* Hg4Po3Te [P-43m], (311) surface: r²SCAN+rVV10 specific surface energy 0.33 J m⁻²
* MnTiN$_2$ [P3m1, trigonal]: DFT-r2SCAN maximum magnetic moment on an individual atom 3.42 Bohr magnetons, J$_s$ 0.00 T, ferromagnetic stabilization energy relative to the lowest competing magnetic order -491 meV per magnetic atom
* LaV$_3$O$_6$ [Cmcm, orthorhombic]: r²SCAN+U average volume per atom 12.9 A^3/atom
* Mg$_2$GeSiO$_6$ [I2$_1$2$_1$2$_1$, orthorhombic], spin-unpolarized: r²SCAN+U+rVV10 crystal density 4.14 g/cm^3